Simulation summary

Compound & Space group & Case & Theory & Remark & Sole stable charge state [e] \\
\hline
diamond cubic Si & - & interstitial Ar atom & HSE & a lower state may be missing; this method missed its lab check & 0.00 \\
α-As2Te3 & - & Y at the As position, Wyckoff position 4i, 3-fold coordinated by Te, average bond length 2.67 Å & DD-RSH-CAM & a lower state may be missing; this method missed its lab check & 0.00 \\
zinc-blende GeSi & - & Zr at the Si position & HSE & - & 0.00 \\
3R-MoS2 & - & W at the Mo position & DD-RSH-CAM & a further charge may be stable & 0.00 \\
zinc-blende AlP & - & N at the P position & r2SCAN with HSE06 band edges & - & 0.00 \\
CuAu-I GaAlAs2 & - & B at the Ga position, alloy with an ordered atomic arrangement & DD-RSH-CAM & - & 0.00 \\
cubic GaSb & - & As at the Sb position & DD-RSH-CAM & - & 0.00 \\
beta-Ga2O3 & C2/m & Al at the Ga position, Wyckoff position 4i, 4-fold coordinated by O, average bond length 1.85 Å & r2SCAN with HSE06 band edges & - & 0.00 \\
rhombohedral ZnInGaO4 & R3m & Mg at the Zn position & r2SCAN with HSE06 band edges & - & 0.00 \\
diamond-cubic Ge & Fd-3m & interstitial Pt & r2SCAN with HSE06 band edges & a lower state may be missing; a further charge may be stable; this method missed its lab check & 0.00 \\
2H-AlN & - & Ga at the Al position & HSE & - & 0.00 \\